We ran DD-r2SCAN on Al incorporated on the Zr sublattice complexed with Al incorporated on the Zr sublattice in monoclinic zirconium(IV) oxide (charge-state-specific ground-state geometry) (remark: not checked against measurements) and found that its ΔV_rel (q = -2, EF = EV) is -3.6 Å³, its V_rel (q = -2, EF = CBM) is -4.3 Å³, its strain derivative of the defect formation energy, dE_f/dε, for biaxial tension in the (001) plane, q = -2, EF at the VBM is 261 meV/% and its strain derivative of the defect formation energy under uniaxial tension along [100], charge state -2, Fermi level at the VBM is -42 meV/%.

We ran r2SCAN on Sc on Al's site next to a vacancy of Al in theta-Al2O3 in C2/m (in the lowest form on its migration path) (remark: a rival form or path lies close; not checked against measurements) and found that its ΔV_rel (q = -3, EF = EV) is 6.1 Å³ and its V_rel (q = -3, EF = CBM) is -15.5 Å³.

When Ni incorporated on the Ga sublattice in zinc-blende gallium monoarsenide (charge-state-specific ground-state geometry) is calculated with HSE06, the ΔV_rel (q = -1, EF = EV) is -3.9 Å³, the V_rel (q = -1, EF = CBM) is -22.7 Å³, the strain derivative of the defect formation energy, dE_f/dε, for biaxial tension in the (001) plane, q = -1, EF at the VBM is 20 meV/%, the lowest slope of formation energy vs. tensile strain among defect orientations, uniaxial stress along [110], charge -1, Fermi level at the valence band maximum is -4 meV/% and the maximum strain derivative of the defect formation energy over orientations, uniaxial tension along [110], charge state -1, Fermi level at the VBM is 24 meV/%.

When a C-on-Si antisite complexed with S incorporated on the C sublattice in 4H-carborundum (charge-state-specific ground-state geometry) is calculated with r2SCAN (remark: not checked against measurements), the defect relaxation volume for q = 0 is 1.9 Å³, the formation energy sensitivity to equibiaxial tensile strain in the (001) plane for the defect with charge 0, ∂E_form/∂ε is -112 meV/%, the lowest slope of formation energy vs. tensile strain among defect orientations, uniaxial stress along [100], charge 0 is -94 meV/% and the dE_f/dε for uniaxial stress ∥ [100] (ε > 0 in tension, q = 0, max. over orientations) is 53 meV/%.